At the DFT-r2SCAN level, Mg<sub>3</sub>Ga<sub>2</sub>S<sub>6</sub> (space group R-3m, rhombohedral) shows a shear modulus of elasticity of 23 GPa and an E-modulus of 57 GPa.
According to DFT-r2SCAN, Sc<sub>9</sub>In<sub>3</sub>O<sub>2</sub> (space group P-3m1, trigonal) has a shear modulus of elasticity of 56 GPa and an E-modulus of 138 GPa.
At the DFT-PBEsol level, LiBa<sub>4</sub>CaSi<sub>8</sub>B<sub>4</sub>O<sub>28</sub> (space group Fmm2, orthorhombic) shows a shear modulus of elasticity of 38 GPa and an E-modulus of 97 GPa.
According to DFT-r2SCAN, KAuCd3 (space group Cmcm) has a shear modulus of elasticity of 7 GPa and an E-modulus of 20 GPa.
According to DFT-r2SCAN, 1T-PtS<sub>2</sub> has a shear modulus of elasticity of 23 GPa and an E-modulus of 57 GPa.
According to DFT-r2SCAN, Mg<sub>3</sub>Rh<sub>2</sub>Al (space group Fd-3m, cubic) has a shear modulus of elasticity of 55 GPa and an E-modulus of 140 GPa.
According to DFT-r2SCAN, Hf3Ni4Ge2Si2 (space group Immm) has a shear modulus of elasticity of 103 GPa and an E-modulus of 260 GPa.
According to r2SCAN+rVV10, InVO4 (space group I-4) has a shear modulus of elasticity of 4 GPa and an E-modulus of 10 GPa.
At the DFT-r2SCAN level, Fe<sub>3</sub>Ni<sub>3</sub>B<sub>2</sub> (space group P2<sub>1</sub>, monoclinic) shows a shear modulus of elasticity of 94 GPa and an E-modulus of 245 GPa.
According to DFT-r2SCAN, YZr<sub>3</sub>N<sub>4</sub> (space group Cmmm, orthorhombic) has a shear modulus of elasticity of 160 GPa and an E-modulus of 393 GPa.
At the DFT-r2SCAN level, Li13Ni9O22 (space group P-1) shows a shear modulus of elasticity of 76 GPa and an E-modulus of 191 GPa.
According to DFT-r2SCAN, MnNi<sub>12</sub>Sb<sub>3</sub> (space group P4/mmm, tetragonal) has a shear modulus of elasticity of 79 GPa and an E-modulus of 208 GPa.
At the r2SCAN+rVV10 level, TiSn2Se4 (space group Pbam) shows a shear modulus of elasticity of 11 GPa and an E-modulus of 29 GPa.
According to DFT-r2SCAN, Ba7Mn6O19 (space group C2/m) has a shear modulus of elasticity of 60 GPa and an E-modulus of 154 GPa.
According to DFT-r2SCAN, Cu<sub>3</sub>(PO<sub>4</sub>)<sub>2</sub> (space group P-1, triclinic) has a shear modulus of elasticity of 48 GPa and an E-modulus of 119 GPa.
According to DFT-r2SCAN, PbTi<sub>2</sub>SnO<sub>6</sub> (space group P4mm, tetragonal) has a shear modulus of elasticity of 44 GPa and an E-modulus of 110 GPa.